First-principles data

formula & space group & system & theory & remark & result \\
\hline
HfZrRuRh & F-43m & (110) surface, 9.1 Å film & r²SCAN+rVV10+SOC & - & theoretical band-gap energy 0.00 eV \\
CrNbS5 & P2_1/m & two-dimensional (2D) nanosheet, 2-layer-thick film & r²SCAN+rVV10 & - & theoretical band-gap energy 0.00 eV \\
CuMg2F8 & C2/m & - & r²SCAN0 & - & theoretical band-gap energy 1.79 eV \\
MoZr2N3 & C2/m & - & DFT (r2SCAN) & - & formation energy -1.40 eV/atom \\
TaHf3S4Se4 & Cm & neutral vacant Se site (site 1 of 4), 24-site supercell, all Δμ = 0 relative to the elemental phases & rev-vdW-DF2 & doubtful: it includes the strain energy of another functional's geometry & ΔE_f 3.63 eV \\
Rb3FeO3 & C2/m & Ni substituting for Fe, 1 in 4 & r²SCAN+rVV10 & - & net μ_spin per cell 2 Bohr magnetons; largest on-site spin moment 3.692 Bohr magnetons \\
AgZnPS4 & I-4 & - & DFT-PBEsol & - & directionally averaged hole effective mass (harmonic mean) 0.725 m₀; Hill-averaged shear modulus G_H 17.56 GPa; Hill-averaged Young's modulus 46.07 GPa; stiffness matrix element C11 57.76 GPa; stiffness matrix element C12 23.37 GPa \\
Zn4RbP3 & R-3m & Sb-for-P substitution (4-fold site), 1-in-12 replacement & MS-PBEl & doubtful: it includes the strain energy of another functional's geometry & substitutional energy 0.87 eV \\
Zr3S2Se4 & - & two-dimensional (2D) nanosheet & DFT (LDA) & - & IP 6.00 eV \\
AlMn2Cr & P4/mmm & neutral Mn on the Cr site, 32 atoms/cell & DFT-PBEsol & doubtful & N(E) within ~0.4 eV of E_F 0.929 states/eV per atom; spin polarization near the Fermi level -43.43 %; net μ_spin per cell 5.543 Bohr magnetons; largest on-site spin moment 1.504 Bohr magnetons \\
VNb3B4 & Pc & - & GAM & doubtful: it includes the strain energy of another functional's geometry & E_mix (ref. VB and NbB, both I41/amd) 52.03 meV atom⁻¹ \\
Ru2MoZr3Si3 & Cm & neutral Si on the Ru site, 27 atoms/cell & r²SCAN+D3(BJ) & - & N(E) within ~0.4 eV of E_F 0.364 states/eV per atom \\